Calculated properties

Formula; Space group; Case; Theory; Remark; Surface energy [J/m²]
PdSbF6; Fm-3m, no. 225; (001) face, 12.5 Å thick film; r2SCAN; -; 0.1
Ti6Ga2As; P-62m, no. 189; (10-10) face, 18.1 Å thick film; PBEsol; -; 2.3
CoNi2InSb; P-6m2, no. 187; (11-20) face, 6.2 Å thick film; HSE06; doubtful: it includes the strain energy of another functional's geometry; 1.3
CaRuAsF; P4/nmm, no. 129; (100) face, 12.1 Å thick film; r2SCAN; -; 1.3